Simulation summary

- monoclinic In2P4S12Zn [#3]: the study of doping limits (r2SCAN+rVV10, against HSE06's band edges) n-type pinning energy below the CBM 1.07 eV
- triclinic ordered Ge0.4375Si0.5625 [#1]: the study of doping limits (r2SCAN, against HSE06's band edges) n-type pinning energy below the CBM -0.67 eV, lowest Fermi level attainable by p-type doping, referenced to the VBM -1.53 eV, minimum of the electron and hole doping limits -1.53 eV
- cubic MoO5Tl4 [#198]: the study of doping limits (r2SCAN, against HSE06's band edges) n-type pinning energy below the CBM 0.93 eV
- monoclinic BeN3SiY [#9]: the study of doping limits (r2SCAN, against HSE06's band edges) n-type pinning energy below the CBM -0.78 eV
- monoclinic Al14Ca11O32 [#5]: the study of doping limits (r2SCAN, against HSE06's band edges) n-type pinning energy below the CBM -0.97 eV, lowest Fermi level attainable by p-type doping, referenced to the VBM 2.53 eV
- orthorhombic Bi24O41V2 [#16]: the study of doping limits (r2SCAN, against HSE06's band edges) n-type pinning energy below the CBM 0.59 eV, lowest Fermi level attainable by p-type doping, referenced to the VBM 1.68 eV
- monoclinic C3Mg2 [#12]: the study of doping limits (r2SCAN, against HSE06's band edges) n-type pinning energy below the CBM 0.11 eV, lowest Fermi level attainable by p-type doping, referenced to the VBM 0.32 eV, higher of the two doping limits, each measured into the gap from its band edge 0.32 eV
- tetragonal Cs3P7 [#76]: the study of doping limits (r2SCAN, against HSE06's band edges) n-type pinning energy below the CBM 0.56 eV
- tetragonal OSn: the study of doping limits (r2SCAN+rVV10, against HSE06's band edges) n-type pinning energy below the CBM -0.64 eV, lowest Fermi level attainable by p-type doping, referenced to the VBM -0.62 eV
- monoclinic Mg4O5Ru [#12]: the study of doping limits (r2SCAN, against HSE06's band edges) n-type pinning energy below the CBM 3.43 eV
- GeSi7 [R-3m]: the study of doping limits (r2SCAN, against HSE06's band edges) n-type pinning energy below the CBM -1.20 eV, lowest Fermi level attainable by p-type doping, referenced to the VBM -1.44 eV
- Pb2MgSe3 [P21/m]: the study of doping limits (r2SCAN+rVV10, against HSE06's band edges) n-type pinning energy below the CBM 0.23 eV, lowest Fermi level attainable by p-type doping, referenced to the VBM -0.74 eV
- monoclinic CClN2Sm [#11]: the study of doping limits (r2SCAN, against HSE06's band edges) n-type pinning energy below the CBM 0.59 eV, lowest Fermi level attainable by p-type doping, referenced to the VBM 1.98 eV
- monoclinic NbO5Ta [#11]: the study of doping limits (r2SCAN, against HSE06's band edges) n-type pinning energy below the CBM 0.12 eV
- monoclinic Ba2SiTe4 [#11]: the study of doping limits (r2SCAN+rVV10, against HSE06's band edges) n-type pinning energy below the CBM 0.61 eV
- cubic F24K8Mg7Ru [#221]: the study of doping limits (r2SCAN+rVV10, against HSE06's band edges) n-type pinning energy below the CBM 3.79 eV